First-principles data

orthorhombic Pd5Ni4 (Immm, orthorhombic), substitutional Cu on the Ni site, doped with 8.33% copper by r²SCAN → electronic DOS in a window of about ±0.4 eV centered on the Fermi energy 0.894 states/eV per atom, spin polarization ratio near the Fermi energy -66.82 %, net spin magnetic moment per cell 14.48 Bohr magnetons, largest on-site spin moment 1.038 Bohr magnetons
tetragonal HfCoPt2 (I4/mmm, tetragonal), (100) facet, film thickness 5.8 Å by r²SCAN → WF 4.58 eV
cubic VOs (Pm-3m, cubic) by HSE (remark: doubtful: a missing or small moment may come from starting with too little spin, or none) → electronic DOS in a window of about ±0.4 eV centered on the Fermi energy 0.959 states/eV per atom
orthorhombic Ca3VN3 (Cmcm, orthorhombic), (001) facet, film thickness 12.5 Å by LDA → valence band maximum below the vacuum level 2.34 eV
In2MnHfTiS6 (C2) by mBEEF (remark: doubtful: it includes the strain energy of another functional's geometry) → ΔH_mix relative to In2MnHf2S6 (C2/m) and In2MnTi2S6 (C2/m) 2.967 meV per atom
tetragonal Sc2TiMnSi2 (P-4m2, tetragonal), (001) facet, film thickness 14.1 Å by LDA → electronic DOS in a window of about ±0.2 eV centered on the Fermi energy 0.876 states/eV per atom, spin polarization ratio near the Fermi energy -2.19 %, largest on-site spin moment 2.051 Bohr magnetons
rhombohedral Ba2PtGa (R3m, rhombohedral), (11-20) facet, film thickness 6.7 Å by MVS → electronic DOS in a window of about ±0.2 eV centered on the Fermi energy 1.009 states/eV per atom
trigonal AgCuAl3 (P-3m1, trigonal), (10-10) facet, film thickness 11.0 Å by GGA-PBEsol → WF 4.54 eV
triclinic V5O12 (P1, triclinic), neutral O vacancy (site 8 of 12), supercell size: 34 atoms, chemical potential limit: O-rich by GGA-PBEsol → defect formation enthalpy ΔHf 2.98 eV
Pb2CdSeTe2 (P-3m1), Bi substituting for Te, 1 in 8 by r²SCAN → length of lattice vector a 4.441 Å, lattice constant c 10.79 Å, average distance from the dopant site to its 6 nearest neighbors 3.135 Å, ΔV/V (per-atom volumes) 0.056 %
tetragonal AuCu2GaTe4 (I-42m, tetragonal), neutral interstitial Au, periodic cell with 32 atoms by HSE → electronic DOS in a window of about ±0.4 eV centered on the Fermi energy 0.411 states/eV per atom
Sn3GeSi10 (Cm), Ga substituting for Si (site 9 of 10), 1 in 50 by HSE → electronic DOS in a window of about ±0.4 eV centered on the Fermi energy 0.041 states/eV per atom
tetragonal V4Cr5 (I4/mmm, tetragonal), (110) facet, film thickness 6.1 Å by r²SCAN → WF 4.92 eV
tetragonal ytterbium nickel borocarbide (I4/mmm, tetragonal), substitutional Ge on the C site, 1 out of 5 by AM05 → electronic DOS in a window of about ±0.4 eV centered on the Fermi energy 0.362 states/eV per atom
trigonal ScTiIr (P31m, trigonal), substitutional Mn on the Ti site, 1 out of 9 by HSE → electronic DOS in a window of about ±0.4 eV centered on the Fermi energy 0.670 states/eV per atom, spin polarization ratio near the Fermi energy -1.39 %, net spin magnetic moment per cell 0.347 Bohr magnetons, largest on-site spin moment 4.278 Bohr magnetons
Heusler NbCo2Al (Fm-3m), Zr substituting for Nb, 1 in 8 by GGA-PBEsol → electronic DOS in a window of about ±0.4 eV centered on the Fermi energy 0.513 states/eV per atom, spin polarization ratio near the Fermi energy 27.98 %, net spin magnetic moment per cell 14.98 Bohr magnetons, largest on-site spin moment 0.990 Bohr magnetons
tetragonal magnesium cyanamide (I-42d, tetragonal) by GGA-PBEsol → volume 13.8 Å3/atom
MnIn2S2Se2 (Cm) by HSE (remark: doubtful) → electronic DOS in a window of about ±0.4 eV centered on the Fermi energy 0.025 states/eV per atom, largest on-site spin moment 4.416 Bohr magnetons
monoclinic ScCu2O4 (C2/c, monoclinic) by r²SCAN (remark: doubtful: the cells may differ in a second way, such as a distortion that only some of them made, so their differences needn't come from the stated change) → electronic DOS in a window of about ±0.4 eV centered on the Fermi energy 0.254 states/eV per atom, spin polarization ratio near the Fermi energy 89.43 %, largest on-site spin moment 0.348 Bohr magnetons
Hf2Ta4NbC7 (I4mm) by PET-MAD-S 1.6 (machine-learned potential) → single-crystal elastic constant C44 105.7 GPa, Poisson's ratio from the Hill-averaged bulk and shear moduli 0.240
Sc3IrGa2Al3, (10-10) surface slab, thickness ≈ 12 Å, indices referred to the ordered cell by GGA-PBEsol → WF 3.63 eV
tetragonal ordered Ba0.5Ca0.5Au (P4/mmm, tetragonal), (110) facet, film thickness 5.3 Å by HSE → calculated band gap Eg 0.00 eV
Mg3Hf2TiN6 (C2/m), (100) surface, 13.2 Å film by HSEsol → electron affinity 2.54 eV
orthorhombic ordered Zn0.25Mg0.75S (Fmm2, orthorhombic) by HSE → electron effective mass m* 0.25 m_e
tetragonal Cs2MoOBr5 (I4mm, tetragonal), (100) facet, film thickness 11.2 Å by HISS → valence band maximum below the vacuum level 7.42 eV
tetragonal SrAuZn3 (I4mm, tetragonal), (100) facet, film thickness 8.5 Å by r²SCAN+SOC → WF 3.36 eV
trigonal YIr2O6 (P-31m, trigonal), (11-20) facet, film thickness 7.8 Å by MACE-MPA-0 (machine-learned potential) (remark: not the ground state) → surface energy γ 1.25 J/m²
tetragonal TaRh5Ga4 (P4/mmm, tetragonal) by r²SCAN+SOC → electronic DOS in a window of about ±0.4 eV centered on the Fermi energy 0.350 states/eV per atom
rhombohedral CaPtAl2 (R3m, rhombohedral), (11-20) facet, film thickness 4.3 Å by r²SCAN → surface energy γ 1.19 J/m²
rhombohedral ordered Cs2S0.5Se0.5 (R-3m, rhombohedral), substitutional I on the S site, 1 out of 4 by GGA-PBEsol (remark: doubtful: the moment doesn't fit the electron count, so bands are partly filled on this k-mesh) → net spin magnetic moment per cell 0.750 Bohr magnetons, largest on-site spin moment 0.004 Bohr magnetons
La3VAlS7 (P63), neutral La vacancy, 24-atom cell, from the pure elements by r²SCAN (remark: not the ground state) → defect formation enthalpy ΔHf 7.31 eV
triclinic SnPbSi8Ge8C2 (P1, triclinic) by WC (remark: doubtful: it includes the strain energy of another functional's geometry) → ΔH_mix relative to SnSi4Ge4C (Cm) and PbSi4Ge4C (Cm) 0.727 meV per atom